compound & system & functional & remark & result \\
\hline
180° domain wall on (010) in polar orthorhombic (Pca21) Zr0.875Ce0.125O2 & with the tetragonal pattern reversed and the polar layers in register, which is locally Pbca, one random arrangement of 168 sites & HSE06 on r2SCAN+rVV10 geometries & not checked against measurements & σ_DW 0 mJ/m² \\
180° domain wall on (11-20) in R3c LiNbO3 & the Y wall & LDA on r2SCAN+rVV10 geometries & not checked against measurements & σ_DW 124.1 mJ/m²; energy barrier for domain-wall motion by one step, per unit area 34.4 mJ/m² \\
180° domain wall parallel to (10-10) in Al0.500Zn0.250Hf0.250N (wurtzite, P6_3mc) & the zigzag inversion boundary IDB*, one random arrangement of 216 sites & HSE06 on r2SCAN+rVV10 geometries & not checked against measurements & σ_DW 160 mJ/m²; mean ΔE_DW,mig (flat wall, single step) 265 mJ/m² \\
180° domain wall on (010) in polar orthorhombic (Pca21) Hf0.750Zr0.250O2 & with the tetragonal pattern reversed and the polar layers in register, which is locally Pbca, one random arrangement of 168 sites & HSE06 on r2SCAN+rVV10 geometries & not checked against measurements & σ_DW -17 mJ/m²; mean domain wall migration barrier (flat wall, one step, oxygen staying in its cation tetrahedron) 564 mJ/m² \\
180° domain wall parallel to (10-10) in CuBr (wurtzite, P6_3mc) & the zigzag inversion boundary IDB* & DFT-r2SCAN & not checked against measurements; the functionals may have ended in unlike forms of the wall & σ_DW 2.2 mJ/m² \\